Calculated properties

compound; space group; functional; result
ZrHfN2I2; #25; r2SCAN+D4; volume 24.4 Å³/atom
Ga3AlO6; R3; DFT (r2SCAN); "Fröhlich coupling α of the electrons 1.33; binding of the electrons' large polaron 114.4 meV; Fröhlich coupling α of the holes 3.69; binding of the holes' large polaron 328.7 meV; electronic permittivity behind the polarons 3.75; static permittivity behind the polarons 13.1"
PbBr6; C2/m; DFT (r2SCAN); volume 35.4 Å³/atom
ZnBe2S3; Pmn21; hybrid DFT (HSE06); calculated least direct gap 3.69 eV